First-principles data

## Ti3Sn (Cmcm)
r2SCAN meta-GGA results
cell volume per atom: 18.1 Å³/atom

## K2BaO2 (P-3m1)
r2SCAN meta-GGA results
cell volume per atom: 21.2 Å³/atom

## MnCo6As4 (P-6m2)
r2SCAN meta-GGA results
cell volume per atom: 12.6 Å³/atom

## La3RuIn (P63/mmc)
r2SCAN meta-GGA results
cell volume per atom: 30.1 Å³/atom